Compound; Space group; Case; Theory; Remark; Result
Ti6C5S; C2/m; pressure: 6 GPa; r2SCAN meta-GGA; -; electronic DOS in a window of about ±0.4 eV centered on the Fermi energy 0.280 states/eV per atom
barium chromate(V) (Ba3Cr2O8); R-3m; (10-10)-plane biaxial strain: +1.5%; DFT-LDA; -; "electronic DOS in a window of about ±0.4 eV centered on the Fermi energy 0.405 states/eV per atom; spin polarisation near the Fermi level 92.28 %; largest local magnetic moment (spin contribution) 0.839 Bohr magnetons; strain energy 3.148 meV atom⁻¹; average in-plane normal stress (+ tensile, − compressive) 2.203 GPa"
LaAg3O4; Pm-3n; on the lattice of LaCu3O4; HSE12s; -; electronic DOS in a window of about ±0.4 eV centered on the Fermi energy 0.255 states/eV per atom
Ru7V6; R-3m; ε_[0001] = +1.5%, uniaxial; LAK; -; electronic DOS in a window of about ±0.4 eV centered on the Fermi energy 0.994 states/eV per atom
Ru2SrGeAs; Fmm2; Fmm2 ordering; vdW-DF3-opt1; -; electronic DOS in a window of about ±0.4 eV centered on the Fermi energy 0.477 states/eV per atom
PdPt3Te8; R-3m; lattice parameters set to Pt3PdSe8 values; r2SCAN+rVV10; -; electronic DOS in a window of about ±0.4 eV centered on the Fermi energy 0.411 states/eV per atom
Ti2FeIr2CuGa2; I222; -; r2SCAN meta-GGA; -; electronic DOS in a window of about ±0.4 eV centered on the Fermi energy 0.310 states/eV per atom
Cu2CdSnTe4; P1; -; EV93; -; electronic DOS in a window of about ±0.4 eV centered on the Fermi energy 0.322 states/eV per atom
NbTi3Si2; Cmme; -; DFT (PBEsol); -; "electronic DOS in a window of about ±0.4 eV centered on the Fermi energy 0.627 states/eV per atom; energy relative to the ordered Fmm2 structure 7.866 meV atom⁻¹"
AlPdLu; Pnma; -; BEEF-vdW; -; electronic DOS in a window of about ±0.4 eV centered on the Fermi energy 0.466 states/eV per atom
Pd13Ti3; P-6m2; -; SOGGA; -; electronic DOS in a window of about ±0.4 eV centered on the Fermi energy 0.791 states/eV per atom
Fe2Ru9Cu; P4/mmm; -1.5% biaxial strain in the (001) plane; r2SCAN meta-GGA; doubtful; "electronic DOS in a window of about ±0.4 eV centered on the Fermi energy 0.997 states/eV per atom; spin polarisation near the Fermi level -4.47 %; largest local magnetic moment (spin contribution) 2.620 Bohr magnetons; strain energy 8.013 meV atom⁻¹; average in-plane normal stress (+ tensile, − compressive) -6.183 GPa"
In4Fe3; C2/m; pressure: 16 GPa; r2SCAN meta-GGA; -; "electronic DOS in a window of about ±0.4 eV centered on the Fermi energy 0.558 states/eV per atom; largest local magnetic moment (spin contribution) 2.310 Bohr magnetons"
AlGa2Te4; Aem2; -; r2SCAN meta-GGA; -; electronic DOS in a window of about ±0.4 eV centered on the Fermi energy 0.234 states/eV per atom
Cu3CoMg2O6; Pm; ↑↑↓ spin order; DFT-LDA; -; "electronic DOS in a window of about ±0.4 eV centered on the Fermi energy 0.505 states/eV per atom; spin polarisation near the Fermi level -1.38 %; largest local magnetic moment (spin contribution) 0.173 Bohr magnetons"
ordered Hf0.75Ti0.25Se2; R-3m; pressure: 6 GPa; r2SCAN+D3(BJ); -; electronic DOS in a window of about ±0.4 eV centered on the Fermi energy 0.134 states/eV per atom
Nb5Ba2O9; P4/mmm; (001)-plane biaxial strain: +2%; r2SCAN+SOC; -; "electronic DOS in a window of about ±0.4 eV centered on the Fermi energy 0.186 states/eV per atom; strain energy 13.75 meV atom⁻¹; average in-plane normal stress (+ tensile, − compressive) 7.891 GPa"
Fe5VS8; Pm; pressure: 10 GPa; optB88-vdW; -; electronic DOS in a window of about ±0.4 eV centered on the Fermi energy 0.661 states/eV per atom
ZnCoHfSc; P4mm; ferromagnetic order; TASK; -; "electronic DOS in a window of about ±0.4 eV centered on the Fermi energy 0.446 states/eV per atom; spin polarisation near the Fermi level 15.68 %"
PtNi3Pd8; P1; ε_[100] = +1.6%, uniaxial; DFT (PBEsol); -; "electronic DOS in a window of about ±0.4 eV centered on the Fermi energy 1.589 states/eV per atom; spin polarisation near the Fermi level -41.65 %; largest local magnetic moment (spin contribution) 0.934 Bohr magnetons; strain energy 1.171 meV atom⁻¹; tension-positive uniaxial stress 1.667 GPa"
W2Sc2BC2; P1; +1.6% (001) biaxial strain, out-of-plane dimension fixed; r2SCAN meta-GGA; -; "electronic DOS in a window of about ±0.4 eV centered on the Fermi energy 0.414 states/eV per atom; average in-plane normal stress (+ tensile, − compressive) 6.789 GPa"
BiCu2Ba2As; P-6m2; -; BLYP; -; electronic DOS in a window of about ±0.4 eV centered on the Fermi energy 0.185 states/eV per atom
Zr6CN4O; C2; (001)-plane biaxial strain: -1.5%; DFT (PBEsol); -; "electronic DOS in a window of about ±0.4 eV centered on the Fermi energy 0.303 states/eV per atom; strain energy 7.696 meV atom⁻¹; average in-plane normal stress (+ tensile, − compressive) -6.883 GPa"
PtTaSe4; P-3m1; P-3m1-ordered, unlike-pair fraction 50%; HSE06+D3(BJ); doubtful: the cell's symmetry or starting geometry may have kept it from a lower structure; electronic DOS in a window of about ±0.4 eV centered on the Fermi energy 0.314 states/eV per atom